At the r2SCAN+rVV10 level, Bi₄O₅Se (C2/m, #12) shows a calculated density of 9.38 g/cm^3, a ΔE vs. competing phases of 56 meV/atom and an E_coh per atom of 3.89 eV/atom.

According to r2SCAN+U, KCr₂F₆ (potassium chromium fluoride) (I-4m2, #119) has a calculated density of 3.36 g/cm^3.

According to r2SCAN, ZnCN2 (R-3m) has a calculated density of 4.13 g/cm^3 and an E_coh per atom of 4.76 eV/atom.

According to r2SCAN, NpAs2 (P4/nmm) has a calculated density of 9.78 g/cm^3, a ΔE vs. competing phases of 6 meV/atom, an E_coh per atom of 4.29 eV/atom and a DOS at EF of 0.39 per eV per atom.

At the r2SCAN+U level, KZnFeF₆ (potassium zinc iron fluoride) (Imma, #74) shows a calculated density of 3.29 g/cm^3.

According to r2SCAN, Sr₂InCl₃F₂ (I4/mmm, #139) has a calculated density of 3.65 g/cm^3, a ΔE vs. competing phases of 95 meV/atom and an E_coh per atom of 4.31 eV/atom.

According to r2SCAN+U, Mn₃F₈ (manganese fluoride) (C2/m, #12) has a calculated density of 3.56 g/cm^3 and a ΔE vs. competing phases of 14 meV/atom.

At the r2SCAN level, NaRhSnO4 (Imma) shows a calculated density of 5.76 g/cm^3, a ΔE vs. competing phases of 20 meV/atom and an E_coh per atom of 4.57 eV/atom.

Measurements on MnO2H (manganite, P21/c) find a density of 4.33 g/cm³ (given as specific gravity). At the r2SCAN level, MnO2H (C2/m) shows a calculated density of 4.06 g/cm^3, a ΔE vs. competing phases of 42 meV/atom and an E_coh per atom of 4.48 eV/atom.

When VO(SO4) (P4/n) is measured, the density is 3.36 g/cm³ (α, powder, X-ray density). At the r2SCAN+U+rVV10 level, alpha-vanadium(IV) oxide sulfate shows a calculated density of 3.52 g/cm^3.

According to r2SCAN, ThCoC (thorium cobalt carbide) (P4₂/mmc, #131) has a calculated density of 10.10 g/cm^3, an E_coh per atom of 6.40 eV/atom and a DOS at EF of 0.428 per eV per atom.

According to r2SCAN+rVV10, KAcTe₂ (potassium actinium telluride) (Fm-3m, #225) has a calculated density of 6.39 g/cm^3, a ΔE vs. competing phases of 161 meV/atom and an E_coh per atom of 4.04 eV/atom.

When SrSc2O4 (Pnma) is measured, the density is 4.59 g/cm³. At the r2SCAN level, calcium ferrite-type strontium scandate shows a calculated density of 4.60 g/cm^3, a ΔE vs. competing phases of -42 meV/atom and an E_coh per atom of 6.68 eV/atom.

At the r2SCAN level, Ni3Be (Pm-3m) shows a calculated density of 7.83 g/cm^3, a ΔE vs. competing phases of 85 meV/atom, an E_coh per atom of 4.59 eV/atom and a DOS at EF of 0.60 per eV per atom.

At the r2SCAN level, intermetallic ReFeAl₂ (P4/nmm, #129) shows a calculated density of 9.39 g/cm^3, an E_coh per atom of 5.08 eV/atom and a DOS at EF of 0.49 per eV per atom.

According to r2SCAN, Mn₃B₁₀ (manganese boride) (C2/m, #12) has a calculated density of 4.74 g/cm^3, a ΔE vs. competing phases of 26 meV/atom, an E_coh per atom of 5.74 eV/atom and a DOS at EF of 0.08 per eV per atom.